DFT results

crystal	space group	theory	cohesive energy with SOC [eV per atom]
CaHf₃O₈Rb₂	R3m	r²SCAN	6.39
ordered K₁.₅Li₀.₅HfS₃	C2/m	r²SCAN	4.56
KTaF6	Fm-3m	r²SCAN	5.20
CaO₆OsTi	C2	r²SCAN	5.87
potassium ditungstate	P2₁/c	r²SCAN	5.73
K₂LiO₂₄P₃Ta₆	P1	r²SCAN	6.39
Ca₃N₈ScTa₃	R-3m	r²SCAN	6.19
K₄MgO₁₂W₃	P-1	r²SCAN	5.55
CoIrLa₆	R-3	r²SCAN	4.49
B₂HfNa₂O₆	R-3	r²SCAN	6.25
C₆H₁₂N₆O₈Pt	P2₁/c	r2SCAN+rVV10	4.65
C₈H₁₁ClOPtS	P-1	r2SCAN+rVV10	4.51
CaN₃W	C2/m	r²SCAN	5.60
Ca₃CrN₈Ta₃	R-3m	r²SCAN	6.01
Cl₆IrNaRb₂	P-3m1	r2SCAN+rVV10	3.43
hafnium trisulfide	Cmcm	r2SCAN+rVV10	5.26
Cl₆KNaOs	P312	r2SCAN+rVV10	3.36
Cl₅FOsRb₂	I4mm	r2SCAN+rVV10	3.59
CaHfIrO₆	P-31c	r²SCAN	5.81
lanthanum tungsten nitride	Pmc2₁	r²SCAN	6.36
Hf₃O₁₂Y₄	P-1	r²SCAN	7.47
PtC₁₀N₂H₁₀Cl₂	P-1	r2SCAN+rVV10	4.85
ordered Rb₀.₅Na₀.₅OsO₄	C2/m	r²SCAN	4.67